First-principles data

We ran r²SCAN shifted to the HSE06 gap on monoclinic SnSrSiS4 (space group P21/m, no. 11) and found that its zero-frequency electronic refractive index is 2.46, its high-frequency dielectric constant is 6.04, its real part of the complex refractive index at 589 nm is 2.62, its long-wavelength birefringence is 0.099, its Δn at 589 nm is 0.120 and its Abbe no. is 12.

When monoclinic K2Zn3Se4O12 (space group C2/c, no. 15) is calculated with r²SCAN shifted to the HSE06 gap, the zero-frequency electronic refractive index is 1.74, the high-frequency dielectric constant is 3.04, the real part of the complex refractive index at 589 nm is 1.77, the long-wavelength birefringence is 0.101, the Δn at 589 nm is 0.108 and the Abbe no. is 38.

We ran r²SCAN+rVV10 shifted to the HSE06 gap on monoclinic TmPm2Rb3Te6 (space group C2/m, no. 12) and found that its zero-frequency electronic refractive index is 2.48, its high-frequency dielectric constant is 6.14, its real part of the complex refractive index at 589 nm is 2.78, its long-wavelength birefringence is 0.164, its Δn at 589 nm is 0.302 and its optical absorption edge at 1 μm⁻¹ (direct transitions only) is 2.77 eV.

We ran r²SCAN shifted to the HSE06 gap on orthorhombic Ta2BaO6 (space group Pmma, no. 51) and found that its zero-frequency electronic refractive index is 2.07, its high-frequency dielectric constant is 4.30, its real part of the complex refractive index at 589 nm is 2.13, its long-wavelength birefringence is 0.141, its Δn at 589 nm is 0.166 and its Abbe no. is 28.

When K3AuI2 (space group Immm) is calculated with r²SCAN+rVV10 shifted to the HSE06 gap, the zero-frequency electronic refractive index is 1.87, the high-frequency dielectric constant is 3.50, the real part of the complex refractive index at 589 nm is 1.95, the long-wavelength birefringence is 0.005, the Δn at 589 nm is 0.014 and the Abbe no. is 14.

When orthorhombic ZrSc2F11 (space group Ibam, no. 72) is calculated with r²SCAN shifted to the HSE06 gap, the zero-frequency electronic refractive index is 1.63, the high-frequency dielectric constant is 2.66, the real part of the complex refractive index at 589 nm is 1.70, the long-wavelength birefringence is 0.289, the Δn at 589 nm is 0.421 and the Abbe no. is 7.8.

When triclinic Na6P4O10·4H2O (space group P-1, no. 2) is calculated with r²SCAN shifted to the HSE06 gap, the zero-frequency electronic refractive index is 1.59, the high-frequency dielectric constant is 2.52, the real part of the complex refractive index at 589 nm is 1.61, the long-wavelength birefringence is 0.058, the Δn at 589 nm is 0.070 and the Abbe no. is 42.

When Cs2UMo3O12 (space group P2/c) is calculated with r²SCAN+U shifted to the HSE06 gap, the zero-frequency electronic refractive index is 2.45, the high-frequency dielectric constant is 6.01, the real part of the complex refractive index at 589 nm is 2.38, the long-wavelength birefringence is 0.126, the Δn at 589 nm is 0.564 and the optical absorption edge at 1 μm⁻¹ (direct transitions only) is 1.66 eV.

When orthorhombic MnCaO2 (space group Pmmn, no. 59) is calculated with r²SCAN+U shifted to the HSE06 gap, the zero-frequency electronic refractive index is 1.94, the high-frequency dielectric constant is 3.78, the real part of the complex refractive index at 589 nm is 1.98, the long-wavelength birefringence is 0.024, the Δn at 589 nm is 0.029 and the Abbe no. is 34.

When rhombohedral Fe2CrP3O12 (space group R-3c, no. 167) is calculated with r²SCAN+U shifted to the HSE06 gap, the zero-frequency electronic refractive index is 1.83, the high-frequency dielectric constant is 3.33, the real part of the complex refractive index at 589 nm is 1.87, the long-wavelength birefringence is 0.020, the Δn at 589 nm is 0.016 and the Abbe no. is 22.

We ran r²SCAN shifted to the HSE06 gap on tetragonal Cu2BaS2 (space group I41/amd, no. 141) and found that its zero-frequency electronic refractive index is 2.25, its high-frequency dielectric constant is 5.05, its real part of the complex refractive index at 589 nm is 2.39, its long-wavelength birefringence is 0.009, its Δn at 589 nm is 0.006 and its optical absorption edge at 1 μm⁻¹ (direct transitions only) is 2.74 eV.

When RbIn2UBr6 (space group R3) is calculated with r²SCAN+U shifted to the HSE06 gap, the zero-frequency electronic refractive index is 1.89, the high-frequency dielectric constant is 3.59, the real part of the complex refractive index at 589 nm is 1.98, the long-wavelength birefringence is 0.019, the Δn at 589 nm is 0.023 and the Abbe no. is 13.

When Th3PN3 (space group R-3) is calculated with r²SCAN shifted to the HSE06 gap, the zero-frequency electronic refractive index is 2.89, the high-frequency dielectric constant is 8.35, the real part of the complex refractive index at 589 nm is 3.07, the long-wavelength birefringence is 0.093, the Δn at 589 nm is 0.145 and the optical absorption edge at 1 μm⁻¹ (direct transitions only) is 1.28 eV.

We ran r²SCAN+rVV10 shifted to the HSE06 gap on tetragonal Ca8As5Br (space group I-4, no. 82) and found that its zero-frequency electronic refractive index is 2.80, its high-frequency dielectric constant is 7.82, its real part of the complex refractive index at 589 nm is 3.33, its long-wavelength birefringence is 0.032, its Δn at 589 nm is 0.089 and its optical absorption edge at 1 μm⁻¹ (direct transitions only) is 2.32 eV.

When tetragonal MnCs3H5 (space group I4/mcm, no. 140) is calculated with r²SCAN shifted to the HSE06 gap, the zero-frequency electronic refractive index is 1.73, the high-frequency dielectric constant is 2.98, the real part of the complex refractive index at 589 nm is 1.78, the long-wavelength birefringence is 0.016, the Δn at 589 nm is 0.018 and the Abbe no. is 19.

We ran r²SCAN+rVV10 shifted to the HSE06 gap on orthorhombic Re2O7 (space group P212121, no. 19) and found that its zero-frequency electronic refractive index is 2.19, its high-frequency dielectric constant is 4.78, its real part of the complex refractive index at 589 nm is 2.27, its long-wavelength birefringence is 0.095, its Δn at 589 nm is 0.109 and its Abbe no. is 20.